BaZn2O3 in Immm by GW (G₀W₀@r2SCAN) → calculated band gap Eg 3.54 eV
ScHf4NbSi4 in P4/m by DFT-r2SCAN → plasma energy 3.10 eV, root mean square (RMS) electron velocity on the Fermi surface 3.24 ×10⁵ m/s, resistivity–mean free path product (ρλ) 18.3 ×10⁻¹⁶ Ω m², ωp,min 3.08 eV, ωp,max 3.12 eV, electrical resistivity times electron mean free path (ρ·λ) for transport along the best axis 17.8 ×10⁻¹⁶ Ω m²